{"compound": "gaseous OsO2⁻", "system": "doublet, anion of: osmium dioxide", "method": "ωB97X-D3(BJ)", "Hirshfeld charge on the Os atom [e]": -0.10, "Hirshfeld charge on each O atom [e]": -0.45, "Hirshfeld spin population on the Os atom": 1.00, "Hirshfeld spin population on each O atom": 0.00}
{"compound": "gaseous OsF6⁻", "system": "quartet, anion of: osmium hexafluoride", "method": "ωB97X-D3(BJ)", "Hirshfeld charge on the Os atom [e]": 0.64, "Hirshfeld charge on each F atom [e]": -0.27, "Hirshfeld spin population on the Os atom": 2.23, "Hirshfeld spin population on each F atom": 0.13}
{"compound": "gaseous OsOF⁻", "system": "singlet, anion of: fluorooxoosmium", "method": "ωB97X-D3(BJ)", "Hirshfeld charge on the Os atom [e]": -0.33, "Hirshfeld charge on the O atom [e]": -0.37, "Hirshfeld charge on the F atom [e]": -0.30}
{"compound": "gaseous OsI3⁻", "system": "quintet, anion of: osmium triiodide", "method": "ωB97X-D3(BJ)", "Hirshfeld charge on the Os atom [e]": -0.01, "Hirshfeld charge on each I atom [e]": -0.33, "Hirshfeld spin population on the Os atom": 3.10, "Hirshfeld spin population on each I atom": 0.30}
{"compound": "gaseous Os(OH)2⁺", "system": "doublet, cation of: dihydroxoosmium", "method": "ωB97X-D3(BJ)", "remark": "a ground state's spin is unsure", "Hirshfeld charge on the Os atom [e]": 0.68, "Hirshfeld charge on each hydroxo ligand [e]": 0.16, "Hirshfeld spin population on the Os atom": 1.04, "Hirshfeld spin population on each hydroxo ligand": -0.02}